Simulation summary

According to r2SCAN on HSE06 geometries, the Fe-N pair (Fe_Ga–N_i) in alpha-GaN (q = -1, S = 3/2, approximate Cs symmetry) has a net spin on all the Fe atoms of 2.86 electrons, a net spin on all the Ga atoms of 0.07 electrons and a net spin on all the N atoms of 0.08 electrons.
According to PBEsol on HSE06 geometries, the Fe-Sn pair (Fe_Ga–Sn_Ga) in β-Ga2O3 [#12] (+1 charge state, spin-5/2, at Ga sites with 6 and 6 O neighbors at average distances of 2.00 and 2.00 Å respectively, near-C1 symmetry) has a net spin on all the Fe atoms of 4.05 electrons, a net spin on all the Ga atoms of 0.06 electrons, a net spin on all the O atoms of 0.89 electrons and a net spin on all the Sn atoms of 0.00 electrons.
According to r2SCAN on HSE06 geometries, Fe on Zr's site in monoclinic ZrO2 [P21/c] (charge -2, spin 2, about C1 symmetry) has a net spin on all the Fe atoms of 3.70 electrons, a net spin on all the O atoms of 0.28 electrons and a net spin on all the Zr atoms of 0.02 electrons.
At the PBEsol on HSE06 geometries level, Fe on Si's site in zinc-blende SiGe [F-43m] (an ordered alloy, charge -1, spin 5/2, about Td symmetry) (remark: the ground state is unsure) shows a net spin on all the Fe atoms of 3.48 electrons, a net spin on all the Ge atoms of 0.86 electrons and a net spin on all the Si atoms of 0.66 electrons.